First-principles data

crystal & space group & system & method & calculated E$_{g}$ [eV] \\
\hline
Rb$_{2}$CaMgSb$_{2}$ & P-4m2, #115 & - & PBE0 & 2.4 \\
Ag2HgSiSTe3 & Cm & - & HSE06 hybrid DFT & 1.1 \\
MoReS$_{3}$Se & P3m1, #156 & - & rev-vdW-DF2 & 0.0 \\
MnC18N5H16O4 & P-1 & +3% uniaxial strain along [001] & LDA+U & 1.6 \\